Calculated properties

- copper gallium rhodium oxide (Cu₂GaRh₃O₇) [P2₁/m, no. 11], no spin: r2SCAN+U formation enthalpy -1.07 eV per atom
- cesium manganese selenide (CsMnSe₂) [I-4m2, no. 119]: r2SCAN meta-GGA formation enthalpy -0.98 eV per atom